reduced-density amorphous InGaZnO4 (ρ = 5.53 g cm⁻³), O atom (bonded to 2 In and 1 Ga; 3.71 Å from the defect) at interstitial H (charge -1; as a hydroxyl; nearest metals In at 2.5 Å, In at 2.7 Å, Zn at 2.7 Å, In at 2.7 Å and In at 2.9 Å); DFT-r2SCAN (remark: such values missed their lab check; a learned potential made the glass; metals trap two of the electrons, and in HSE06 such forms are almost never as stable as charge +1; includes a lasting rearrangement of the glass); quadrupole coupling C_Q of ¹⁷O 5.75 MHz; field-gradient asymmetry η 0.25